Calculated properties

When tetragonal O2 Si1 (P41212) (α-cristobalite, shear on (001) along [010], other stresses relaxed) is calculated with r2SCAN, the distance between the Si-O neighbours that the load stretches most (at 5.2% shear strain) is 1.624 Å, the distance between the Si-O neighbours that the load stretches most (at 6.1% shear strain) is 1.625 Å and the distance between the Si-O neighbours that the load stretches most (at 6.6% shear strain) is 1.625 Å.
We ran r²SCAN+rVV10//rev-vdW-DF2 on the ligand dissociation step *Hf(N(CH3)2)3 → *Hf(N(CH3)2)2 + *N(CH3)2 over the Hf–N-terminated HfN (100) facet (remark: this method puts whole depositions too far uphill) and found that its reaction energy (each species adsorbed separately) is 0.07 eV.
We ran LAK with a full core hole on r²SCAN geometries on an O atom (neighbours Ga at 1.84 Å (which has 4 O), Ga at 1.87 Å (5 O), Ga at 1.91 Å (4 O)) in indium gallium oxide (amorphous, 1 In per 2 Ga) (defect-free quenched configuration #8, spectral broadening 1 eV, measured ZnO peak used as the energy calibration standard) (remark: not checked against measurements; a learned potential made the glass) and found that its peak cross-section of the O K-edge absorption (the only peak) is 1.53 Mb.
When a metal with a share of the trapped electrons at an O vacancy holding one H (charge -1; with two electrons trapped on metals) in gallium zinc oxide (amorphous, 1 Ga per 5 Zn) is calculated with LAK ΔSCF on r²SCAN geometries (remark: not checked against measurements; a learned potential made the glass; without the cell's charged background, about 0.2 eV higher per unit of positive charge; some sites may ionize in a larger cell; most sites are probably less stable than at charge +1), the core-level Ga 2p binding-energy shift (relative to its element's mean in the defect-free film, mean over 14 sites where that is Ga) is -0.53 eV, the core-level Ga 2p binding-energy shift (relative to its element's mean in the defect-free film, lowest of 14 sites where that is Ga) is -0.89 eV and the core-level Ga 2p binding-energy shift (relative to its element's mean in the defect-free film, highest of 14 sites where that is Ga) is -0.13 eV.
When the reaction Ni(CH3C(CH2)CH3)Cl* → NiCl* + CH3C(CH2)CH3* on Al-terminated Ni2Al3(10-11) is calculated with rev-vdW-DF2, the Ni-C distance in the transition state (breaking bond) is 3.20 Å, the magnitude of the transition state's imaginary frequency (rigid slab) is 34 cm-1, the net Bader charge on the adsorbate in the transition state is -2.27 e and the zero-point correction to the forward barrier is -0.03 eV.
When MoO2I2* → MoO2I* + I* on Mo(110) precovered with 3.6 C2H5/nm² (in-plane cell area 1.12 nm²) is calculated with r²SCAN+rVV10//rev-vdW-DF2 (remark: the same calculation in rev-vdW-DF2 missed its lab check on clean surfaces' barriers; the layer rearranges into a higher form than its reference, and a lower one may exist; no saddle, as the path falls straight to the products), the energy of the proposed path's top above the adsorbed reactant is 0.08 eV and the energy of the proposed path's top relative to the gas-phase reactant is -5.61 eV.
When the gas-phase ligand exchange Cu(iPr-amd) + SiH2I2 → CuI + SiH2IN(C(CH3)(NCH(CH3)2))(CH(CH3)2) (iPr-amd: N,N'-diisopropylacetamidinate) is calculated with ωB97X-D3(BJ), the Cu-I distance (new bond in the first product) is 2.37 Å, the Cu-I Mayer bond order (new bond in the first product) is 1.04, the Hirshfeld charge on the Cu in the first product is 0.36 e, the Si-N distance (new bond in the second product) is 1.81 Å, the Si-N Mayer bond order (new bond in the second product) is 1.42 and the Hirshfeld charge on the Si in the second product is 0.29 e.
When the aqueous cleavage of the In-O bond of In(OH)F(H2O)-OIn(OH)2(H2O) (a cluster model of In2O3) by HF2⁻ (3 further explicit waters, etchant at 1 mol/L, a path on which the metal first binds the new group) is calculated with r²SCAN-D4/SMD//B3LYP-D4 (remark: this method missed its lab check; includes the metal's uptake of water; the metal may hold too few waters; forms with a further bridge, which can be much lower, were left out), the Gibbs energy of the product complex relative to the separated reactants (25 °C) is -76.2 kJ/mol.
When a Cl atom (bonded to Si) of intact adsorbed SiCl2 on bare Ir(111) (coverage 0.98 per nm²) is calculated with r²SCAN ΔSCF on r²SCAN+rVV10 geometries (remark: not checked against measurements; at best metastable, as a reacted form is lower), the core-level Cl 2p3/2 binding-energy shift (relative to Cl bonded to Si in gaseous SiCl2, after adding the adsorbate-free surface's work function) is -1.69 eV, the initial-state part of the Cl 2p3/2 shift (relative to Cl bonded to Si in gaseous SiCl2, after adding the adsorbate-free surface's work function) is 0.44 eV and the final-state (screening) part of the Cl 2p3/2 shift (relative to Cl bonded to Si in gaseous SiCl2, after adding the adsorbate-free surface's work function) is -2.13 eV.
We ran r²SCAN ΔSCF on r²SCAN+rVV10 geometries on a Ti atom (in C9H24N3Ti; bonded to 3 N, and to O of the surface) of the adsorbed product of the step O-H* + Ti(NEtMe)4 → O-Ti(NEtMe)3* + HNEtMe on anatase TiO2(001) hydroxylated to 4.7 terminal OH groups/nm² (coverage = 0.78/nm2) (remark: its lab check passed, but had no case like this; the real surface's full reconstruction is left out; its calibration, in a metal, may not carry over; the product may have lower forms; less sure for a transition metal in a compound) and found that its core-level Ti 2p3/2 binding energy (from the vacuum level of the adsorbate-free surface, calibrated to one measured line) is 460.89 eV.
When the aqueous [Ir(SO4)(H2O)5]⁺ ion (octahedral, singlet, ligand bound by 1 sulfuryl O; ligand, in any protonation state: sulfate) is calculated with B3LYP-D4/C-PCM with no outer waters, the bond length from Ir to the ligand's sulfuryl O is 2.038 Å, the shortest bond length from Ir to water is 2.059 Å and the longest bond length from Ir to water is 2.089 Å.
We ran r2SCAN on a Zn atom (bonded to 4 O; 3.19 Å from the defect) at interstitial H (charge +1; as a hydroxyl; nearest metals Ga at 2.4 Å, Ga at 2.5 Å, Zn at 2.6 Å, Zn at 2.7 Å and Ga at 2.9 Å) in amorphous InGaZnO_x (In/Ga/Zn molar ratio 1/3/6) (remark: such values missed their lab check; a learned potential made the glass) and found that its quadrupole coupling C_Q of ⁶⁷Zn is 18.5 MHz and its field-gradient asymmetry η is 0.68.
We ran r²SCAN+rVV10 on polar orthorhombic (Pca21) Hf0.5Zr0.5O2 with La on 3.12% of the cation sites, Gd on 3.12% of the cation sites and compensating vacancies on 1.56% of the O sites (stress-free, one quasi-random Hf15Zr15LaGdO63 cell, uniform polarization reversal with the polar and spacer layers swapping roles) (remark: this method missed its lab check; real films switch at far lower fields) and found that its intrinsic coercive field from the path's steepest slope (forward) is 10.3 MV/cm and its intrinsic coercive field from the path's steepest slope (backward) is 10.2 MV/cm.
When Si2Cl6 adsorbate on a bare m-HfO2(001) slab (coverage 0.95 per nm², reacted: split into Si2Cl4 (on O) and 2 × Cl (on Hf), 2 Si-Cl bonds opened) is calculated with RPBE-D3//r²SCAN+rVV10 (remark: not checked against measurements; the surface is metastable, as it has a lower form; other products may be lower), the reactive adsorption energy from the gas (negative if exothermic) is -3.76 eV.
We ran ωB97X-D3(BJ) on the gas-phase protonolysis TS for PtF6 + HCl → PtClF5 + HF (on the triplet potential energy surface, elementary step 2 of 2) and found that its H-F distance (bond that the reaction forms) is 0.94 Å and its H-F Mayer bond order (bond that the reaction forms) is 0.90.
We ran harmonic transition-state theory on RPBE//rev-vdW-DF2 on the reaction Ni(CH2CHCH2)(Cp)* → Ni(Cp)* + CH2CHCH2* on Ni-terminated δ-Ni2Si(100) (axes b < a < c) precovered with 4.8 I per nm² (in-plane cell area 1.05 nm²) (remark: a lower path may have been missed; DFT didn't follow the whole path; may be too fast, as any rise to the separated fragments isn't counted; the reactant is unbound in this method, so this means little) and found that its log10 of the forward rate constant in s⁻¹ (200 °C) is -3.5, its log10 of the forward rate constant in s⁻¹ (300 °C) is -0.8 and its log10 of the forward rate constant in s⁻¹ (400 °C) is 1.1.